Simulation summary

When Al3N2P (Cmc21) is calculated with HSE06, the theoretical band gap Eg is 3.5 eV.
When YInPb2O7 (yttrium indium lead oxide) (Imma) is calculated with BLYP, the theoretical band gap Eg is 0.3 eV.
When Mg3Pb3Se2Te4 (P3m1) is calculated with PBEsol, the theoretical band gap Eg is 0.5 eV.
When KC2N2I (C2/m) (uniaxial [010] strain of +2%, laterally clamped) is calculated with r2SCAN, the theoretical band gap Eg is 4.9 eV.
When C10H8N2S (P-1) (1.5 GPa) is calculated with TM, the theoretical band gap Eg is 2.9 eV.
We ran r2SCAN on the Ru-Al compound Ru2Al3 (I4/mmm) (-1.5% axial strain in the [100] direction) and found that its theoretical band gap Eg is 0.0 eV.
When L21 TiCu2Al (ε_biax = -1.2% in the (111) plane) is calculated with HSE06, the theoretical band gap Eg is 0.0 eV.
We ran r2SCAN on Pb3CdTe4 (lead cadmium telluride) (R-3m) (ε_biax = -1.2% in the (0001) plane) and found that its theoretical band gap Eg is 0.5 eV.
When the Sr-Pd-Cu-Zn compound Sr4PdCuZn2 (P-6m2) (constrained to the Ba4PdCuZn2 lattice) is calculated with HSE03, the theoretical band gap Eg is 0.0 eV.
In the lab, WSe2 (2H) at ambient pressure shows a band gap of 1.2 eV (indirect, bulk, approximate). When WSe2 (tungsten selenide) (P-6m2) (2 GPa) is calculated with HSE06, the theoretical band gap Eg is 1.4 eV.
When Na2LiPSe4 (I-4) is calculated with mBJ, the theoretical band gap Eg is 2.3 eV.
We ran HSE06+D3 on C4H4O2 (P21) and found that its theoretical band gap Eg is 5.0 eV.
When C8H7BrO2Ru (P-1) (at 2 GPa) is calculated with HSE06+D3(BJ), the theoretical band gap Eg is 3.8 eV.
When SrLa2Se2F4 (I4/mmm) is calculated with HSE06, the theoretical band gap Eg is 2.2 eV.
When CuSiF6 (P-1) is calculated with WC, the theoretical band gap Eg is 0.3 eV.
When Hf2S2SeTe (Cm) is calculated with r²SCAN+D3(BJ), the theoretical band gap Eg is 0.2 eV.